DFT results

At the vdW-DF3-opt2 level, Ca₂Pb₃Bi₂O₂ (space group P4̄m2) shows a D(E) averaged from about 0.2 eV below to about 0.2 eV above EF of 0.062 states/eV per atom.
According to r²SCAN+SOC, Ru₂CoAl₄ (space group R3̄m) (uniaxially strained by +1% along [112̄0]) has a D(E) averaged from about 0.2 eV below to about 0.2 eV above EF of 0.491 states/eV per atom.